Calculated properties

Compound	Symmetry	Case	Functional	Remark	Result
GaGe2Na5	P2_1/m	substitutional lead on the gallium site, 1 in 4	DFT-r2SCAN	-	lattice constant a 5.681 Å; lattice constant b 9.263 Å; lattice constant c 8.197 Å; mean distance from the doped site to its 2 nearest neighbours 2.642 Å; change in volume per atom 1.680 %
Cu3In8Ir	Pm-3m	-	PET-MAD-S 1.6 (machine-learned potential)	-	shear modulus (Hill average) 29.70 GPa; Young's modulus (Hill average) 78.82 GPa; highest zone-centre vibration of the computed cell 167.1 cm⁻¹; energy of mixing from IrIn2 and CuIn2 in the Fm-3m structure -17.85 meV/atom; Poisson's ratio (Hill average) 0.327; longitudinal speed of sound in a polycrystal 3.668 km/s
Th2NBiO	I-4m2	-	DFT-PBEsol	-	volume 21.1 Å³ per atom
FeTaTe2	P3m1	isolated sheet, 1 layer	rVV10	-	work function 4.51 eV
TlMnCl3	Pnma	(001) surface, 7.2 Å film	DFT-HSE06	-	surface energy 0.10 J/m²
InLa2Pt4Si3	P-4m2	neutral indium-on-platinum antisite (site 2 of 3), 30-atom cell	BEEF-vdW	-	density of states within about 0.4 eV of the Fermi level 0.498 states/eV per atom
ordered In0.25Ga0.75	P4mm	substitutional cadmium on the indium site, 1 in 8	HISS	doubtful	density of states within about 0.4 eV of the Fermi level 0.339 states/eV per atom
AlBAs2	P-4m2	(100) surface, 16.4 Å film	DFT (LDA)	doubtful: the gap is so narrow that the bands may be crossed or inverted	calculated band gap 0.09 eV
TaVMo	P4/nmm	(100) surface, 6.2 Å film	DFT-r2SCAN	-	density of states within about 0.2 eV of the Fermi level 0.885 states/eV per atom
GeHf6Sn2	P-62m	(10-10) surface, 19.6 Å film	optB88-vdW	-	work function 4.21 eV
AlAsInSb	R3m	(11-20) surface, 4.3 Å film	HISS	-	calculated band gap 2.31 eV
CdSb2Sr2	Cmc2_1	(100) surface, 9.5 Å film	HISS	-	electron affinity 3.00 eV